rev-vdW-DF2 run on CH₃N(CH₃)CH₂C(CH₂)O–NiSi(010) adsorption system (nickel/silicon surface termination, Miller indices in the b < a < c setting) (remark: this method missed its lab check) finished: formation energy ΔEf with respect to gaseous CH₄, H₂O, NH₃ and H₂ = 3.46 eV
optB88-vdW//rev-vdW-DF2 run on adsorption system SiHOC(CH₃)(CHC(CH₃)(O)) on iridium (100) (remark: the same calculation in rev-vdW-DF2 missed its lab check) finished: formation energy ΔEf with respect to gaseous CH₄, H₂O, SiH₄ and H₂ = 1.16 eV